Simulation summary

Within DFT (PBEsol), BaSrAu3 [Amm2] is found to have a mean atomic volume of 27.9 Å^3/atom.
Within PET-OMAD-S (machine-learned potential), TiTa5Si8 [#38] is found to have a K0 of 168 GPa.
BiCu2SbS2F4 [#38] was studied in DFT (PBEsol), where its conduction-band effective mass equals 0.44 m₀.
Within DFT (PBEsol), LaTeO [#64] (under biaxial strain of +1.5% in the (001) plane, other dimensions fixed) is found to have a calculated bandgap energy of 0.00 eV.
Within DFT (PBEsol), SnGe5 [P21/m] (+1% biaxial strain in the (001) plane) is found to have a mean atomic volume of 25.1 Å^3/atom.
SnPb2TeO4Br2 [Amm2] (+1.2% biaxial strain in the (100) plane) was studied in PET-OMat-S (machine-learned potential), where its mean atomic volume equals 21.5 Å^3/atom.
Ni2Pt3Co2 [#8] was studied in DFT (PBEsol), where its formation energy equals -0.02 eV per atom.
GaB4As3PSb [P1] (-1% biaxial strain in the (100) plane) was studied in LAK, where its calculated bandgap energy equals 1.37 eV.